Computed values

- V2WRu9 (R3m): r2SCAN meta-GGA net magnetic moment 0.00 μB/atom
- monoclinic HgTl2I4 (P21, #4): r2SCAN+rVV10 theoretical band gap 2.15 eV